DFT results

Q: What does HSE06 give for a near-interface H-decorated B_C defect in the polar-face SiO2/4H-SiC stack (at a depth of 3.8 Å in 4H-SiC, measured from interface 1 between its Si face (0001) and SiO2) (remark: one site in one model; not checked against measurements)?
A: The binding energy (positive if bound) relative to interstitial H 7.0 Å into the 4H-SiC (Fermi level at the VBM of 4H-SiC) is 1.04 eV and the binding energy (positive if bound) relative to interstitial H 7.0 Å into the 4H-SiC (Fermi level at mid-gap of 4H-SiC) is 1.67 eV.